Relaxed structures from a DFT study of the reaction Pb (adatom) + Si (top layer) → Pb (top layer) + Si (adatom) (incorporation of an adatom) on clean Si(001)-2×1, strained by −3.0% in its plane

They can include metastable forms and reference structures, such as a clean host or a free molecule. Learned potentials proposed many of the starting structures, and made any amorphous part.

A slab (H32PbSi112), relaxed in r2SCAN+rVV10 with the first 64 atoms held:
145
Lattice="14.9135 0 0 0 14.9135 0 0 0 25" pbc="T T F"
H 1.864 0.753 6
H 5.593 0.753 6
H 9.321 0.753 6
H 13.049 0.753 6
H 1.864 2.975 6
H 5.593 2.975 6
H 9.321 2.975 6
H 13.049 2.975 6
H 1.864 4.482 6
H 5.593 4.482 6
H 9.321 4.482 6
H 13.049 4.482 6
H 1.864 6.704 6
H 5.593 6.704 6
H 9.321 6.704 6
H 13.049 6.704 6
H 1.864 8.21 6
H 5.593 8.21 6
H 9.321 8.21 6
H 13.049 8.21 6
H 1.864 10.432 6
H 5.593 10.432 6
H 9.321 10.432 6
H 13.049 10.432 6
H 1.864 11.938 6
H 5.593 11.938 6
H 9.321 11.938 6
H 13.049 11.938 6
H 1.864 14.16 6
H 5.593 14.16 6
H 9.321 14.16 6
H 13.049 14.16 6
Si 1.864 1.864 6.993
Si 5.593 1.864 6.993
Si 9.321 1.864 6.993
Si 13.049 1.864 6.993
Si 1.864 5.593 6.993
Si 5.593 5.593 6.993
Si 9.321 5.593 6.993
Si 13.049 5.593 6.993
Si 1.864 9.321 6.993
Si 5.593 9.321 6.993
Si 9.321 9.321 6.993
Si 13.049 9.321 6.993
Si 1.864 13.049 6.993
Si 5.593 13.049 6.993
Si 9.321 13.049 6.993
Si 13.049 13.049 6.993
Si 0 1.864 8.38
Si 3.728 1.864 8.38
Si 7.457 1.864 8.38
Si 11.185 1.864 8.38
Si 0 5.593 8.38
Si 3.728 5.593 8.38
Si 7.457 5.593 8.38
Si 11.185 5.593 8.38
Si 0 9.321 8.38
Si 3.728 9.321 8.38
Si 7.457 9.321 8.38
Si 11.185 9.321 8.38
Si 0 13.049 8.38
Si 3.728 13.049 8.38
Si 7.457 13.049 8.38
Si 11.185 13.049 8.38
Si 7.386 0 9.769
Si 11.198 0.001 9.764
Si 3.781 3.727 9.774
Si 7.433 3.738 9.788
Si 11.229 3.729 9.777
Si 14.909 3.727 9.773
Si 7.412 7.447 9.756
Si 3.744 7.458 9.766
Si 11.203 7.453 9.752
Si 14.856 7.456 9.765
Si 3.774 11.189 9.758
Si 7.471 11.194 9.753
Si 11.232 11.185 9.771
Si 14.896 11.19 9.762
Si 3.743 14.908 9.772
Si 14.864 14.906 9.782
Si 9.29 0.004 11.06
Si 1.895 3.74 11.098
Si 9.337 3.762 11.108
Si 1.837 7.432 11.072
Si 9.31 7.453 11.057
Si 1.88 11.163 11.075
Si 9.346 11.165 11.104
Si 1.851 14.889 11.101
Si 13.015 0.002 11.239
Si 13.079 3.708 11.227
Si 5.583 7.43 11.209
Si 13.014 7.434 11.219
Si 5.634 11.241 11.173
Si 13.074 11.19 11.224
Si 5.555 0.018 11.252
Si 5.598 3.753 11.262
Si 1.872 1.854 12.444
Si 9.309 1.866 12.432
Si 1.779 9.3 12.435
Si 9.317 13.057 12.437
Si 1.896 5.603 12.478
Si 9.319 5.645 12.483
Si 9.293 9.276 12.458
Si 5.651 9.36 12.508
Si 1.898 12.999 12.475
Si 13.066 5.566 12.641
Si 13.008 9.312 12.613
Si 5.59 1.881 12.686
Si 13.051 1.856 12.678
Si 5.548 5.613 12.713
Si 5.619 13.057 12.671
Si 13.029 13.051 12.66
Si 3.703 9.351 13.738
Si 7.476 9.26 13.949
Si 0.092 1.742 13.983
Si 7.536 1.74 13.994
Si 3.647 2.017 14.001
Si 11.094 1.959 13.971
Si 11.15 5.473 13.975
Si 0.079 5.697 13.963
Si 7.506 5.7 13.984
Si 14.9 9.109 13.96
Si 11.103 9.392 13.953
Si 11.094 12.923 13.988
Si 3.702 12.951 14.026
Si 0.062 13.16 13.967
Si 7.544 13.217 13.999
Si 3.607 5.638 14.075
Si 0.989 3.73 14.732
Si 8.442 3.729 14.672
Si 0.79 11.115 14.676
Si 8.427 11.215 14.653
Si 10.184 14.901 14.734
Si 2.758 0.026 14.756
Si 10.341 7.426 14.85
Si 2.807 7.588 15.184
Si 3.053 11.06 15.293
Si 7.983 0.021 15.55
Si 10.638 3.719 15.479
Si 3.185 3.781 15.508
Si 0.434 7.425 15.533
Si 10.62 11.148 15.474
Si 0.545 14.898 15.504
Pb 7.808 7.51 16.035
Si 4.285 9.175 16.055

A slab (H32PbSi112), relaxed in r2SCAN+rVV10 with the first 64 atoms held:
145
Lattice="14.9135 0 0 0 14.9135 0 0 0 25" pbc="T T F"
H 1.864 0.753 6
H 5.593 0.753 6
H 9.321 0.753 6
H 13.049 0.753 6
H 1.864 2.975 6
H 5.593 2.975 6
H 9.321 2.975 6
H 13.049 2.975 6
H 1.864 4.482 6
H 5.593 4.482 6
H 9.321 4.482 6
H 13.049 4.482 6
H 1.864 6.704 6
H 5.593 6.704 6
H 9.321 6.704 6
H 13.049 6.704 6
H 1.864 8.21 6
H 5.593 8.21 6
H 9.321 8.21 6
H 13.049 8.21 6
H 1.864 10.432 6
H 5.593 10.432 6
H 9.321 10.432 6
H 13.049 10.432 6
H 1.864 11.938 6
H 5.593 11.938 6
H 9.321 11.938 6
H 13.049 11.938 6
H 1.864 14.16 6
H 5.593 14.16 6
H 9.321 14.16 6
H 13.049 14.16 6
Si 1.864 1.864 6.993
Si 5.593 1.864 6.993
Si 9.321 1.864 6.993
Si 13.049 1.864 6.993
Si 1.864 5.593 6.993
Si 5.593 5.593 6.993
Si 9.321 5.593 6.993
Si 13.049 5.593 6.993
Si 1.864 9.321 6.993
Si 5.593 9.321 6.993
Si 9.321 9.321 6.993
Si 13.049 9.321 6.993
Si 1.864 13.049 6.993
Si 5.593 13.049 6.993
Si 9.321 13.049 6.993
Si 13.049 13.049 6.993
Si 0 1.864 8.38
Si 3.728 1.864 8.38
Si 7.457 1.864 8.38
Si 11.185 1.864 8.38
Si 0 5.593 8.38
Si 3.728 5.593 8.38
Si 7.457 5.593 8.38
Si 11.185 5.593 8.38
Si 0 9.321 8.38
Si 3.728 9.321 8.38
Si 7.457 9.321 8.38
Si 11.185 9.321 8.38
Si 0 13.049 8.38
Si 3.728 13.049 8.38
Si 7.457 13.049 8.38
Si 11.185 13.049 8.38
Si 14.91 11.195 9.746
Si 3.746 0.001 9.763
Si 14.847 0.001 9.771
Si 3.789 3.724 9.764
Si 7.464 3.732 9.786
Si 11.233 3.732 9.786
Si 14.886 3.731 9.774
Si 14.874 7.448 9.751
Si 3.746 7.453 9.758
Si 7.398 7.455 9.77
Si 11.211 7.456 9.759
Si 3.777 11.192 9.758
Si 7.434 11.189 9.764
Si 11.226 11.184 9.77
Si 7.404 14.907 9.784
Si 11.191 14.906 9.781
Si 1.841 0.003 11.06
Si 1.887 3.729 11.06
Si 9.357 3.765 11.137
Si 9.31 7.418 11.058
Si 1.848 7.454 11.062
Si 1.883 11.182 11.065
Si 9.325 11.155 11.087
Si 9.295 14.885 11.116
Si 5.559 0.009 11.245
Si 5.621 3.72 11.231
Si 5.555 7.443 11.231
Si 13.049 7.423 11.202
Si 5.604 11.204 11.22
Si 13.091 11.221 11.192
Si 13.014 0.014 11.252
Si 13.068 3.747 11.261
Si 1.866 1.866 12.424
Si 1.872 5.591 12.428
Si 1.834 9.317 12.425
Si 9.228 9.267 12.419
Si 1.868 13.051 12.419
Si 9.324 1.857 12.462
Si 9.373 5.643 12.527
Si 13.116 9.329 12.533
Si 9.332 12.987 12.5
Si 5.525 9.335 12.611
Si 5.598 1.866 12.683
Si 13.047 1.879 12.687
Si 5.597 5.574 12.657
Si 13.035 5.61 12.707
Si 5.578 13.059 12.671
Si 13.073 13.053 12.668
Si 11.14 9.346 13.724
Si 7.436 9.189 13.916
Si 7.54 1.747 14.007
Si 0.093 1.757 13.976
Si 3.642 1.983 13.977
Si 11.111 2.024 14.015
Si 3.654 5.471 13.971
Si 0.092 5.721 13.971
Si 7.524 5.688 13.972
Si 0.044 9.209 13.974
Si 3.614 9.439 13.956
Si 3.631 12.929 13.979
Si 11.156 12.972 14.023
Si 0.1 13.177 13.973
Si 7.5 13.206 14.023
Si 11.124 5.656 14.091
Si 8.27 11.162 14.649
Si 2.733 0.003 14.719
Si 0.995 3.742 14.72
Si 8.454 3.732 14.7
Si 2.733 7.451 14.704
Si 0.967 11.179 14.712
Si 10.209 0.041 14.77
Si 10.54 7.618 15.286
Si 10.548 11.074 15.285
Si 0.531 0.009 15.515
Si 8 0.017 15.541
Si 3.199 3.731 15.511
Si 10.643 3.797 15.504
Si 0.523 7.469 15.504
Si 3.175 11.175 15.508
Pb 7.853 7.484 16.014
Si 11.996 9.321 15.993

A slab (H32PbSi112), relaxed in r2SCAN+rVV10 with the first 64 atoms held:
145
Lattice="14.9135 0 0 0 14.9135 0 0 0 25" pbc="T T F"
H 1.864 0.753 6
H 5.593 0.753 6
H 9.321 0.753 6
H 13.049 0.753 6
H 1.864 2.975 6
H 5.593 2.975 6
H 9.321 2.975 6
H 13.049 2.975 6
H 1.864 4.482 6
H 5.593 4.482 6
H 9.321 4.482 6
H 13.049 4.482 6
H 1.864 6.704 6
H 5.593 6.704 6
H 9.321 6.704 6
H 13.049 6.704 6
H 1.864 8.21 6
H 5.593 8.21 6
H 9.321 8.21 6
H 13.049 8.21 6
H 1.864 10.432 6
H 5.593 10.432 6
H 9.321 10.432 6
H 13.049 10.432 6
H 1.864 11.938 6
H 5.593 11.938 6
H 9.321 11.938 6
H 13.049 11.938 6
H 1.864 14.16 6
H 5.593 14.16 6
H 9.321 14.16 6
H 13.049 14.16 6
Si 1.864 1.864 6.993
Si 5.593 1.864 6.993
Si 9.321 1.864 6.993
Si 13.049 1.864 6.993
Si 1.864 5.593 6.993
Si 5.593 5.593 6.993
Si 9.321 5.593 6.993
Si 13.049 5.593 6.993
Si 1.864 9.321 6.993
Si 5.593 9.321 6.993
Si 9.321 9.321 6.993
Si 13.049 9.321 6.993
Si 1.864 13.049 6.993
Si 5.593 13.049 6.993
Si 9.321 13.049 6.993
Si 13.049 13.049 6.993
Si 0 1.864 8.38
Si 3.728 1.864 8.38
Si 7.457 1.864 8.38
Si 11.185 1.864 8.38
Si 0 5.593 8.38
Si 3.728 5.593 8.38
Si 7.457 5.593 8.38
Si 11.185 5.593 8.38
Si 0 9.321 8.38
Si 3.728 9.321 8.38
Si 7.457 9.321 8.38
Si 11.185 9.321 8.38
Si 0 13.049 8.38
Si 3.728 13.049 8.38
Si 7.457 13.049 8.38
Si 11.185 13.049 8.38
Si 0.006 11.177 9.74
Si 3.726 0.003 9.76
Si 7.381 0 9.77
Si 14.855 0.01 9.753
Si 3.785 3.727 9.763
Si 7.463 3.73 9.79
Si 11.227 3.73 9.79
Si 14.881 3.721 9.774
Si 3.759 7.456 9.757
Si 7.419 7.462 9.782
Si 11.22 7.457 9.761
Si 14.862 7.457 9.767
Si 3.783 11.19 9.759
Si 7.445 11.18 9.771
Si 11.224 11.185 9.771
Si 11.178 14.908 9.775
Si 1.826 0.002 11.068
Si 9.267 0.002 11.09
Si 1.883 3.72 11.059
Si 1.856 7.453 11.054
Si 9.337 7.459 11.082
Si 1.889 11.188 11.064
Si 9.335 11.178 11.109
Si 5.536 0.024 11.229
Si 13.028 0.032 11.207
Si 5.616 3.731 11.229
Si 9.353 3.733 11.152
Si 13.031 7.446 11.242
Si 5.569 7.457 11.238
Si 5.611 11.205 11.221
Si 13.1 11.155 11.175
Si 13.062 3.69 11.264
Si 1.851 1.864 12.436
Si 1.872 5.59 12.413
Si 1.882 9.316 12.414
Si 1.824 13.049 12.429
Si 9.336 1.837 12.494
Si 9.326 5.644 12.505
Si 9.366 9.303 12.476
Si 9.208 13.043 12.476
Si 13.113 13.035 12.529
Si 5.571 9.342 12.634
Si 13.092 9.331 12.646
Si 5.536 13.074 12.643
Si 13.001 1.831 12.73
Si 5.582 1.88 12.669
Si 5.595 5.588 12.66
Si 13.069 5.573 12.658
Si 11.156 13.035 13.747
Si 7.519 9.282 13.913
Si 0.069 1.732 13.986
Si 7.517 1.755 13.985
Si 3.636 1.995 13.98
Si 3.646 5.481 13.962
Si 11.16 5.467 14.009
Si 0.102 5.698 13.96
Si 7.509 5.722 14.003
Si 0.111 9.192 13.958
Si 11.189 9.415 14.008
Si 3.647 9.459 13.975
Si 3.604 12.953 13.959
Si 0.035 13.159 13.981
Si 7.404 13.318 14.029
Si 11.053 1.8 14.086
Si 8.256 11.311 14.618
Si 2.711 0.021 14.715
Si 0.988 3.712 14.719
Si 8.425 3.735 14.685
Si 2.747 7.467 14.703
Si 0.973 11.19 14.706
Si 10.385 7.438 14.889
Si 10.264 14.776 15.219
Si 10.507 11.302 15.278
Si 3.192 3.743 15.509
Si 10.615 3.684 15.466
Si 0.543 7.448 15.5
Si 3.178 11.209 15.505
Si 0.504 14.899 15.515
Si 7.892 0.069 15.581
Pb 7.866 7.542 16.04
Si 11.759 13.175 16.052

A slab (H32PbSi112), relaxed in r2SCAN+rVV10 with the first 64 atoms held:
145
Lattice="14.9135 0 0 0 14.9135 0 0 0 25" pbc="T T F"
H 1.864 0.753 6
H 5.593 0.753 6
H 9.321 0.753 6
H 13.049 0.753 6
H 1.864 2.975 6
H 5.593 2.975 6
H 9.321 2.975 6
H 13.049 2.975 6
H 1.864 4.482 6
H 5.593 4.482 6
H 9.321 4.482 6
H 13.049 4.482 6
H 1.864 6.704 6
H 5.593 6.704 6
H 9.321 6.704 6
H 13.049 6.704 6
H 1.864 8.21 6
H 5.593 8.21 6
H 9.321 8.21 6
H 13.049 8.21 6
H 1.864 10.432 6
H 5.593 10.432 6
H 9.321 10.432 6
H 13.049 10.432 6
H 1.864 11.938 6
H 5.593 11.938 6
H 9.321 11.938 6
H 13.049 11.938 6
H 1.864 14.16 6
H 5.593 14.16 6
H 9.321 14.16 6
H 13.049 14.16 6
Si 1.864 1.864 6.993
Si 5.593 1.864 6.993
Si 9.321 1.864 6.993
Si 13.049 1.864 6.993
Si 1.864 5.593 6.993
Si 5.593 5.593 6.993
Si 9.321 5.593 6.993
Si 13.049 5.593 6.993
Si 1.864 9.321 6.993
Si 5.593 9.321 6.993
Si 9.321 9.321 6.993
Si 13.049 9.321 6.993
Si 1.864 13.049 6.993
Si 5.593 13.049 6.993
Si 9.321 13.049 6.993
Si 13.049 13.049 6.993
Si 0 1.864 8.38
Si 3.728 1.864 8.38
Si 7.457 1.864 8.38
Si 11.185 1.864 8.38
Si 0 5.593 8.38
Si 3.728 5.593 8.38
Si 7.457 5.593 8.38
Si 11.185 5.593 8.38
Si 0 9.321 8.38
Si 3.728 9.321 8.38
Si 7.457 9.321 8.38
Si 11.185 9.321 8.38
Si 0 13.049 8.38
Si 3.728 13.049 8.38
Si 7.457 13.049 8.38
Si 11.185 13.049 8.38
Si 3.718 0.011 9.743
Si 3.777 11.178 9.748
Si 7.4 -0.001 9.764
Si 11.195 0.004 9.768
Si 14.849 0.001 9.765
Si 3.785 3.723 9.764
Si 7.446 3.726 9.78
Si 11.219 3.723 9.789
Si 14.894 3.728 9.755
Si 3.771 7.463 9.777
Si 7.407 7.459 9.781
Si 11.201 7.461 9.771
Si 14.863 7.455 9.763
Si 7.46 11.184 9.777
Si 11.238 11.181 9.78
Si 14.909 11.184 9.756
Si 1.881 3.732 11.056
Si 9.328 3.733 11.137
Si 1.853 7.462 11.058
Si 9.305 7.485 11.094
Si 9.355 11.145 11.122
Si 1.894 11.187 11.065
Si 1.833 14.912 11.066
Si 9.293 14.9 11.082
Si 5.535 0.038 11.186
Si 5.614 3.726 11.236
Si 13.08 3.723 11.227
Si 13.032 7.449 11.229
Si 5.603 11.159 11.196
Si 13.098 11.173 11.219
Si 13.019 14.91 11.235
Si 5.587 7.485 11.276
Si 1.847 1.87 12.418
Si 1.867 5.595 12.416
Si 1.876 9.323 12.427
Si 1.893 13.05 12.431
Si 9.266 1.825 12.492
Si 9.317 5.638 12.47
Si 9.287 9.299 12.535
Si 9.401 13.04 12.452
Si 5.518 13.065 12.527
Si 13.071 9.313 12.645
Si 13.1 13.035 12.639
Si 5.562 1.859 12.672
Si 13.06 1.865 12.659
Si 5.582 5.584 12.657
Si 13.063 5.58 12.651
Si 5.634 9.365 12.717
Si 7.472 13.097 13.747
Si 0.083 1.735 13.982
Si 3.615 1.991 13.967
Si 11.114 1.969 13.966
Si 3.639 5.477 13.967
Si 11.132 5.486 13.971
Si 0.091 5.702 13.962
Si 7.51 5.677 13.968
Si 0.093 9.195 13.968
Si 11.152 9.414 13.971
Si 3.656 9.455 13.975
Si 11.2 12.844 13.981
Si 3.685 12.938 13.981
Si 0.113 13.151 13.964
Si 7.456 1.725 14.061
Si 7.545 9.393 14.103
Si 0.989 3.721 14.715
Si 8.42 3.711 14.7
Si 2.75 7.469 14.708
Si 1.01 11.169 14.712
Si 10.391 14.846 14.702
Si 2.75 14.907 14.71
Si 10.351 7.457 14.848
Si 8.373 11.33 15.161
Si 8.13 14.775 15.328
Si 3.191 3.735 15.512
Si 10.626 3.722 15.476
Si 0.543 7.448 15.498
Si 10.742 11.146 15.527
Si 3.218 11.195 15.512
Si 0.545 14.894 15.507
Pb 7.863 7.458 16.044
Si 6.876 12.893 16.046

A slab (H32PbSi112), relaxed in r2SCAN+rVV10 with the first 64 atoms held:
145
Lattice="14.9135 0 0 0 14.9135 0 0 0 25" pbc="T T F"
H 1.864 0.753 6
H 5.593 0.753 6
H 9.321 0.753 6
H 13.049 0.753 6
H 1.864 2.975 6
H 5.593 2.975 6
H 9.321 2.975 6
H 13.049 2.975 6
H 1.864 4.482 6
H 5.593 4.482 6
H 9.321 4.482 6
H 13.049 4.482 6
H 1.864 6.704 6
H 5.593 6.704 6
H 9.321 6.704 6
H 13.049 6.704 6
H 1.864 8.21 6
H 5.593 8.21 6
H 9.321 8.21 6
H 13.049 8.21 6
H 1.864 10.432 6
H 5.593 10.432 6
H 9.321 10.432 6
H 13.049 10.432 6
H 1.864 11.938 6
H 5.593 11.938 6
H 9.321 11.938 6
H 13.049 11.938 6
H 1.864 14.16 6
H 5.593 14.16 6
H 9.321 14.16 6
H 13.049 14.16 6
Si 1.864 1.864 6.993
Si 5.593 1.864 6.993
Si 9.321 1.864 6.993
Si 13.049 1.864 6.993
Si 1.864 5.593 6.993
Si 5.593 5.593 6.993
Si 9.321 5.593 6.993
Si 13.049 5.593 6.993
Si 1.864 9.321 6.993
Si 5.593 9.321 6.993
Si 9.321 9.321 6.993
Si 13.049 9.321 6.993
Si 1.864 13.049 6.993
Si 5.593 13.049 6.993
Si 9.321 13.049 6.993
Si 13.049 13.049 6.993
Si 0 1.864 8.38
Si 3.728 1.864 8.38
Si 7.457 1.864 8.38
Si 11.185 1.864 8.38
Si 0 5.593 8.38
Si 3.728 5.593 8.38
Si 7.457 5.593 8.38
Si 11.185 5.593 8.38
Si 0 9.321 8.38
Si 3.728 9.321 8.38
Si 7.457 9.321 8.38
Si 11.185 9.321 8.38
Si 0 13.049 8.38
Si 3.728 13.049 8.38
Si 7.457 13.049 8.38
Si 11.185 13.049 8.38
Si 3.721 3.737 9.739
Si 3.776 14.904 9.75
Si 7.449 0.001 9.766
Si 11.257 -0.001 9.765
Si 7.418 3.732 9.773
Si 11.202 3.731 9.766
Si 14.86 3.728 9.76
Si 11.217 7.449 9.792
Si 3.791 7.457 9.775
Si 7.436 7.451 9.776
Si 14.887 7.458 9.759
Si 3.759 11.193 9.773
Si 7.413 11.183 9.789
Si 11.19 11.187 9.779
Si 14.859 11.186 9.764
Si 14.908 14.911 9.76
Si 1.894 0 11.068
Si 1.84 3.728 11.066
Si 9.317 3.716 11.099
Si 9.314 7.422 11.124
Si 1.877 7.463 11.056
Si 1.847 11.193 11.062
Si 9.302 11.181 11.127
Si 9.36 14.887 11.067
Si 13.031 3.72 11.222
Si 5.539 3.763 11.176
Si 13.073 7.461 11.238
Si 13.027 11.186 11.229
Si 5.6 14.886 11.2
Si 13.097 14.895 11.229
Si 5.625 7.472 11.26
Si 5.576 11.225 11.263
Si 9.411 1.836 12.434
Si 1.897 1.866 12.43
Si 1.845 5.6 12.416
Si 1.855 9.325 12.419
Si 1.874 13.052 12.436
Si 5.52 1.879 12.525
Si 9.281 5.545 12.525
Si 9.31 9.292 12.489
Si 9.304 13.065 12.48
Si 13.104 1.853 12.635
Si 13.062 5.582 12.643
Si 5.545 5.581 12.661
Si 13.042 9.329 12.661
Si 5.572 9.353 12.677
Si 13.057 13.037 12.666
Si 5.631 13.09 12.723
Si 7.484 1.847 13.728
Si 11.199 1.671 13.967
Si 3.687 1.758 13.981
Si 0.115 1.967 13.961
Si 7.442 5.374 14.008
Si 0.08 5.463 13.974
Si 3.61 5.727 13.967
Si 11.152 5.729 13.994
Si 3.622 9.22 13.971
Si 11.124 9.187 14.012
Si 0.078 9.435 13.966
Si 7.504 9.618 13.963
Si 0.088 12.923 13.978
Si 3.654 13.186 13.987
Si 11.12 13.163 13.975
Si 7.585 13.151 14.063
Si 2.747 3.728 14.707
Si 10.387 3.68 14.679
Si 0.975 7.452 14.714
Si 2.733 11.208 14.722
Si 10.204 11.19 14.723
Si 1.008 14.899 14.714
Si 8.386 0.133 15.192
Pb 8.413 7.5 15.204
Si 8.117 3.547 15.285
Si 3.216 0.019 15.515
Si 0.542 3.711 15.504
Si 3.181 7.47 15.512
Si 0.529 11.177 15.509
Si 8.003 11.316 15.479
Si 10.758 14.895 15.54
Si 11.09 7.446 15.637
Si 6.866 1.691 16.029

A slab (H32PbSi112), relaxed in r2SCAN+rVV10 with the first 64 atoms held:
145
Lattice="14.9135 0 0 0 14.9135 0 0 0 25" pbc="T T F"
H 1.864 0.753 6
H 5.593 0.753 6
H 9.321 0.753 6
H 13.049 0.753 6
H 1.864 2.975 6
H 5.593 2.975 6
H 9.321 2.975 6
H 13.049 2.975 6
H 1.864 4.482 6
H 5.593 4.482 6
H 9.321 4.482 6
H 13.049 4.482 6
H 1.864 6.704 6
H 5.593 6.704 6
H 9.321 6.704 6
H 13.049 6.704 6
H 1.864 8.21 6
H 5.593 8.21 6
H 9.321 8.21 6
H 13.049 8.21 6
H 1.864 10.432 6
H 5.593 10.432 6
H 9.321 10.432 6
H 13.049 10.432 6
H 1.864 11.938 6
H 5.593 11.938 6
H 9.321 11.938 6
H 13.049 11.938 6
H 1.864 14.16 6
H 5.593 14.16 6
H 9.321 14.16 6
H 13.049 14.16 6
Si 1.864 1.864 6.993
Si 5.593 1.864 6.993
Si 9.321 1.864 6.993
Si 13.049 1.864 6.993
Si 1.864 5.593 6.993
Si 5.593 5.593 6.993
Si 9.321 5.593 6.993
Si 13.049 5.593 6.993
Si 1.864 9.321 6.993
Si 5.593 9.321 6.993
Si 9.321 9.321 6.993
Si 13.049 9.321 6.993
Si 1.864 13.049 6.993
Si 5.593 13.049 6.993
Si 9.321 13.049 6.993
Si 13.049 13.049 6.993
Si 0 1.864 8.38
Si 3.728 1.864 8.38
Si 7.457 1.864 8.38
Si 11.185 1.864 8.38
Si 0 5.593 8.38
Si 3.728 5.593 8.38
Si 7.457 5.593 8.38
Si 11.185 5.593 8.38
Si 0 9.321 8.38
Si 3.728 9.321 8.38
Si 7.457 9.321 8.38
Si 11.185 9.321 8.38
Si 0 13.049 8.38
Si 3.728 13.049 8.38
Si 7.457 13.049 8.38
Si 11.185 13.049 8.38
Si 14.876 3.717 9.747
Si 7.442 0.007 9.773
Si 11.231 0.007 9.782
Si 14.878 0 9.77
Si 3.739 3.724 9.755
Si 7.411 3.726 9.768
Si 11.198 3.73 9.765
Si -0.001 7.465 9.752
Si 3.785 7.461 9.762
Si 7.437 7.462 9.772
Si 11.241 7.457 9.764
Si 3.755 11.187 9.767
Si 7.418 11.178 9.79
Si 11.189 11.183 9.783
Si 14.848 11.182 9.773
Si 3.776 14.91 9.761
Si 9.334 0.044 11.106
Si 1.845 3.73 11.066
Si 9.302 3.773 11.091
Si 1.89 7.454 11.068
Si 9.349 7.516 11.075
Si 1.844 11.185 11.058
Si 9.307 11.16 11.135
Si 1.876 14.909 11.059
Si 5.561 3.715 11.212
Si 13.049 3.682 11.191
Si 5.605 7.475 11.236
Si 13.093 7.483 11.202
Si 5.57 11.175 11.249
Si 5.607 14.891 11.226
Si 13.013 11.171 11.253
Si 13.063 14.907 11.262
Si 1.867 1.86 12.42
Si 1.833 5.59 12.435
Si 9.229 5.662 12.435
Si 1.869 9.324 12.424
Si 1.861 13.047 12.423
Si 9.32 13.072 12.446
Si 9.393 1.934 12.492
Si 13.12 5.577 12.53
Si 9.31 9.299 12.55
Si 5.553 1.846 12.631
Si 5.53 5.577 12.609
Si 13.053 1.862 12.691
Si 5.619 9.327 12.695
Si 13.04 9.303 12.691
Si 5.592 13.046 12.677
Si 13.045 13.033 12.684
Si 11.149 5.565 13.731
Si 7.428 5.733 13.929
Si 3.636 1.729 13.976
Si 7.488 1.82 13.951
Si 0.099 1.976 13.972
Si 0.038 5.467 13.986
Si 3.622 5.703 13.959
Si 3.65 9.193 13.969
Si 7.532 9.3 14.046
Si 0.091 9.433 13.965
Si 0.087 12.919 13.98
Si 7.537 12.942 13.997
Si 11.091 13.107 13.986
Si 3.636 13.155 13.972
Si 11.138 1.821 14.066
Si 11.146 9.136 14.093
Si 8.363 3.801 14.647
Si 2.733 3.718 14.7
Si 0.967 7.441 14.711
Si 2.739 11.168 14.718
Si 0.992 14.903 14.72
Si 8.55 14.855 14.743
Si 10.163 11.122 14.773
Si 10.635 3.802 15.273
Si 10.443 7.253 15.326
Si 0.528 3.723 15.507
Si 3.18 7.444 15.501
Si 0.535 11.171 15.513
Si 7.951 11.156 15.458
Si 3.196 14.898 15.514
Si 10.736 14.892 15.518
Si 11.988 5.619 15.992
Pb 7.737 7.445 16.021
